DFT results

Crystal  System  Method  Remark  Charge transition level above the a-InGaZn₄O₇ VBM for -1 → 0, at the fixed geometry of the initial charge state [eV]  E_relax after vertical transition (-1 → 0) [eV]  ΔQ between the relaxed geometries of charge states 0 and -1 [amu^½ Å]
N on O's site near the interface of amorphous HfO2 on amorphous InGaZn4O7  0.2 Å into the amorphous InGaZn4O7 from interface 2, at a site bonded to 2 Hf + 1 Zn  HSE  one site in one model; one charge is only metastable; the glass itself may hold the carrier; this method missed its lab check  1.41  1.25  4.4